Formula  Space group  System  Theory  Result  observed
AlGaNP  Pm  1/1 superlattice  MACE-MPA-0 (machine-learned potential)  formation energy per atom -0.51 eV/atom  -
Ag2Cu4SnAu  P3m1  2/2 superlattice  DFT-PBEsol  atomic volume 15.4 A^3/atom  -
ordered In0.5Ga0.5S0.5Te0.5  -  freestanding sheet, 180°-twisted bilayer with S in the hollow position  PET-OMat-S+D3(BJ) (machine-learned potential)  interlayer binding energy of the bilayer 0.303 J/m2  -
Ag  -  -  DFT (LDA)  direction-averaged Drude plasma frequency 8.956 eV; bulk resistivity × MFP, directional mean 8.669 10⁻¹⁶ Ω m²  plasma energy 9.1 eV (300 K, infrared Drude fit)